Computed values

According to DFT-r2SCAN, Ta4VRu3 (space group P4/mmm) has a compression modulus of 260 GPa.
According to r2SCAN+U, Ba2MnO6Ti (space group Fm-3m) has a DOS effective mass md* of the conduction band of 6.8 m_0, a Nc at 300 K of 4.4e+20 per cm³, an energy separation to the next conduction band of the same spin of 0.00 eV, a hole effective mass of 2.1 m_0, a m*_DOS,h of 6.8 m_0 and an effective DOS Nv (T = 300 K) of 4.4e+20 per cm³.
At the DFT-r2SCAN level, Ni2PdPt9 (space group P4/mmm) shows a Bader partial charge averaged over Ni sites of 0.57 e, a Bader partial charge averaged over Pd sites of 0.17 e and a Bader partial charge averaged over Pt sites of -0.15 e.
According to DFT-r2SCAN, FeIr3Ni2 (space group C2/m) has a Fe spin moment magnitude (with SOC) of 3.18 μB and a Ni spin moment magnitude (with SOC) of 0.66 μB.
At the DFT-r2SCAN level, CS5Sc6 (space group C2/m) shows an energy width ΔE of the hyperbolic window of 0.00 eV and a ⟨ε2^inter⟩ (800–2500 nm) of 14.
At the DFT-r2SCAN level, CuFe2Pd6 (space group Fmmm) shows a main component Vzz of the EFG tensor at Fe of -0.72 ×10²¹ V/m², a quadrupole asymmetry parameter for iron of 0.97, a main component Vzz of the EFG tensor at Cu of -1.51 ×10²¹ V/m², a quadrupole asymmetry parameter for copper of 0.04, a magnitude of the Cu quadrupole coupling constant of 8.02 MHz and a frequency of the uppermost Cu NQR line of 4.01 MHz.
At the DFT-r2SCAN level, Ru-99 Mossbauer data on La2MgO12Ru3Sr2 (space group P1) shows an average isomer shift relative to Ru metal of -0.30 mm/s.
At the DFT-r2SCAN level, Mg3PdSi2Y3 (space group P-62m) shows a main component Vzz of the EFG tensor at Pd of 6.43 ×10²¹ V/m², a quadrupole asymmetry parameter for palladium of 0.00, a magnitude of the Pd quadrupole coupling constant of 103 MHz, a frequency of the uppermost Pd NQR line of 30.8 MHz, a main component Vzz of the EFG tensor at Si of -1.74 ×10²¹ V/m² and a quadrupole asymmetry parameter for silicon of 0.00.
At the DFT-r2SCAN level, Cu2Hf2Sn (space group P4/mbm) shows a worst-axis ρ0λ of 42.6 ×10⁻¹⁶ Ω m².
According to r2SCAN+U+rVV10 shifted to the HSE06 gap, Cl8Co2CsCu (space group R-3) has a calculated blueshift of the absorption onset from the bandgap of 0.23 eV, a direct absorption onset at α = 10 μm⁻¹ of 1.14 eV, a direct absorption coefficient at 589 nm of 13 per μm and an ideal solar conversion efficiency of a 0.5 micron thick PV cell without phonon-assisted absorption of 23.7 %.
According to DFT-r2SCAN, SrMgPd2Ga4 (space group R-3m) has a formation energy per atom of -0.53 eV atom⁻¹.
According to DFT-r2SCAN, Ga5In2Zn4 (space group C2/m) has a calculated Eg of 0.00 eV.